Simulation summary

When MoReS2Se2 (space group Cm) (under biaxial strain of +1.6% in the (100) plane) is calculated with PBE+D3(BJ), the V/N is 18 Å^3/atom.
We ran r2SCAN meta-GGA on P2Pd (space group C2/c) and found that its direction-averaged hole mass m_h (harmonic mean) is 0.891 m₀.
We ran r2SCAN meta-GGA on KNiTlF6 (space group Imma) and found that its magnetic moment per atom is 0.0 μB per atom.
We ran rSCAN on AuCsO (space group Cmcm) and found that its calculated E_gap is 1.7 eV.
When N3Rb (space group P4/mmm) is calculated with GGA-PBEsol, the a is 3.723 Å, the cell parameter along the c axis is 5.537 Å, the calculated density is 2.759 g/cm³ and the ⟨d_NN⟩ is 1.657 Å. Experimentally, N3Rb (I4/mcm) has a density of 2.79 g/cm³.
When GePd3Pt3Si2 (space group Amm2) is calculated with rSCAN, the DOS within ~0.2 eV of E_F is 0.199 states/eV per atom.
We ran DFT-LDA on Zn2TiMnO6 (space group P4/mmm) (remark: not the ground state) and found that its largest local magnetic moment (spin contribution) is 2.371 Bohr magnetons.
We ran HSE06@PBE on wurtzite CdSe (space group P63mc) (-3% [0001] uniaxial strain) and found that its calculated E_gap is 1.5 eV. When unstrained CdSe (hexagonal, P63mc) is measured, the band gap is 1.7 eV.
We ran DFT-LDA on Ge2N4Si (space group P21/m) (under biaxial strain of +0.5% in the (001) plane) and found that its V/N is 11 Å^3/atom.
When ilmenite-type O3TiZn is calculated with mBJ, the calculated lowest direct band-gap energy E_dir is 3.952 eV. Measurements on it find a band gap of 3.1 eV.
When BrIn2Sb (space group Cm) is calculated with HSE06@PBE, the calculated E_gap is 0.7 eV.
When ordered AlAs0.5P0.5 (space group P3m1) (under biaxial strain of -1.5% in the (10-10) plane) is calculated with GFN1-xTB (tight binding), the frequency of the lowest Γ-point optical mode (negative values denote imaginary frequencies) is 61.57 cm⁻¹.